Computed values

NbWCo4 [F-43m]; DFT-r2SCAN; maximum local magnetic moment 1.79 μB; saturation magnetisation μ_0M_s 1.15 T; spin polarization ratio at the Fermi energy (absolute value) 23 %; energy of the lowest non-ferromagnetic order relative to the ferromagnetic state 88.7 meV per magnetic atom
tetragonal zinc beryllium sulfide (ZnBe$_{2}$S$_{3}$) [I4/mmm]; r2SCAN+rVV10; density 2.87 g/cm3; ΔE vs. competing phases 261 meV per atom; atomisation energy per atom 4.00 eV/atom
tetragonal Sr$_{8}$Co$_{3}$Ga$_{4}$CrAs$_{4}$O$_{12}$ [P$\bar{4}$2m]; DFT-r2SCAN; maximum local magnetic moment 2.44 μB; saturation magnetisation μ_0M_s 0.00 T; spin polarization ratio at the Fermi energy (absolute value) 0.00 %
rhombohedral K$_{2}$Si$_{2}$O$_{5}$·3H$_{2}$O [R32]; DFT-HSE06; calculated smallest direct band-gap energy E$_{g}$,dir 6.33 eV